DFT results

* Ti4NbS8 (space group R-3m): r2SCAN meta-GGA shortest Ti–S bond length 2.42 Å, shortest Nb–S bond length 2.47 Å